Calculations on the C vacancy (V_C) near the SiO₂/4H-SiC(11̄00) interface (4H-SiC side of interface 1, 0.2 Å deep, O_1Si_3 site) with TASK (remark: one site in one model; shallow levels aren't counted; the defect moves or rebonds away from this site; its rebonding leaves an atom further out short of a bond) yield a stable charge with the Fermi level at the VBM of 4H-SiC of 1 e and a stable charge with the Fermi level at the CBM of 4H-SiC of 0.00 e.